monoclinic Sr₂NbVO₆ (C2/m) by r2SCAN+U => distance to the next valence band of its spin 0.00 eV
rhombohedral Ag₂Mn(BO₃)₂ (R3̄) by r2SCAN+U => distance to the next valence band of its spin 0.00 eV